Calculated properties

Within DFT (r2SCAN), an In atom (bonded to 6 O; 3.56 Å from the defect) at interstitial H (charge -1; as H on metal; nearest metals Zn at 1.7 Å, In at 1.9 Å, Zn at 2.4 Å, In at 3.1 Å and Ga at 3.5 Å) in InGaZnO$_{4}$ with an amorphous structure (remark: such values missed their lab check, which had only other elements; a learned potential made the glass; usually not the lowest form at this charge; the sign means little, as η is near 1) is found to have a quadrupole coupling C_Q of ¹¹⁵In of -152 MHz and a field-gradient asymmetry η of 0.91.